{"compound": "a free-standing (010) film of 6 cation layers cut from polar orthorhombic (Pca21) ZrO2", "system": "polar axis c, 2×1 cell, bare", "method": "r2SCAN+rVV10", "remark": "not checked against measurements", "polar displacement at the film center normalized to the bulk value (along the bulk polar direction) [%]": 82, "modulus of the in-plane polar displacement uIP (cations relative to anions, slab centre) [Å]": 0.243, "magnitude of the cation off-centring relative to the anions, perpendicular to the surface, at the centre of the film [Å]": 0.000}
{"compound": "freestanding (011)-oriented HfO₂ thin film 8 cation layers thick, cut from the ferroelectric orthorhombic Pca2_1 phase", "system": "polar axis [001], adsorbed species: OH⁻ (positive face) and H⁺ (negative face), 1 each per 37 Å²", "method": "r2SCAN+rVV10", "remark": "not checked against measurements", "polar displacement at the film center normalized to the bulk value (along the bulk polar direction) [%]": 107, "modulus of the in-plane polar displacement uIP (cations relative to anions, slab centre) [Å]": 0.216, "out-of-plane cation displacement relative to the anions at the slab centre (towards the positive face) [Å]": 0.218}
{"compound": "freestanding (111)-oriented Hf₀.₅Zr₀.₅O₂ thin film 5 cation layers thick, cut from the ferroelectric orthorhombic Pca2_1 phase", "system": "polarization along c, alternating Hf and Zr planes, 1×2 supercell, 1 O²⁻ moved from the negative to the positive surface per 91 Å² cell", "method": "r2SCAN+rVV10", "remark": "not checked against measurements", "polar displacement at the film center normalized to the bulk value (along the bulk polar direction) [%]": 104, "modulus of the in-plane polar displacement uIP (cations relative to anions, slab centre) [Å]": 0.242, "out-of-plane cation displacement relative to the anions at the slab centre (towards the positive face) [Å]": 0.180}